Calculated properties

r2SCAN meta-GGA run on defect complex of W_Ga and F near the interface of amorphous Al2O3 on amorphous InGaZnO4, within non-crystalline InGaZnO4, 0.5 Å from interface no. 1 (remark: one site in one model; includes a wider rearrangement of the stack; not checked against measurements) finished: energy to release F to an interstitial site 6.3 Å into amorphous InGaZnO4, Fermi level at the VBM of amorphous InGaZnO4 = -0.32 eV, binding energy of F relative to interstitial F at 6.3 Å into the amorphous InGaZnO4, positive for bound, EF at the a-InGaZnO4 midgap = 0.46 eV, binding energy of F relative to interstitial F at 6.3 Å into the amorphous InGaZnO4, positive for bound, EF at the a-InGaZnO4 CBM = 0.46 eV